Simulation summary

Task: estimate the MS1 result for Sr2SO5 in C2 (remark: doubtful: the cell and its end members may not have kept one structure).
Answer: energy of mixing from SrS3 and SrO3 in the Aea2 structure -256.8 meV/atom